Q: What does rev-vdW-DF2 give for K2PtS2 [Cmc2_1]?
A: The average electron effective mass is 0.74 mₑ.

Q: What does WC give for Ta2Nb2Co4Si3Ge [I-42m]?
A: The average electron effective mass is 0.24 mₑ.

Task: estimate the PBEsol result for Cu2ScAlS3Se [P1].
Answer: average electron effective mass 0.79 mₑ

Task: estimate the HSE06 result for ScInCdSe3 [Cmcm] (remark: doubtful: this method may have relaxed the cell to another structure than the given one).
Answer: average electron effective mass 0.71 mₑ

Task: estimate the vdW-DF-C09 result for AsSeBr [P6_3mc].
Answer: average electron effective mass 0.39 mₑ

Q: What does PBEsol give for FrK2I2Cl [Cm]?
A: The average electron effective mass is 0.34 mₑ.

Task: estimate the HSE06 result for KTlSe3 [Cmc21].
Answer: average electron effective mass 0.30 mₑ

Task: estimate the r2SCAN result for LiAuPbTe2 [P2/c].
Answer: average electron effective mass 0.39 mₑ

Q: What does rVV10 give for Mg2ZnI6 [C2/m]?
A: The average electron effective mass is 0.76 mₑ.

Task: estimate the GLLB-SC result for Zn3S2Te [P3m1].
Answer: average electron effective mass 0.16 mₑ

Task: estimate the LDA result for ScNiAs [F-43m].
Answer: average electron effective mass 1.01 mₑ

Q: What does r2SCAN give for CsNaIn2Br4 [P2/m]?
A: The average electron effective mass is 0.50 mₑ.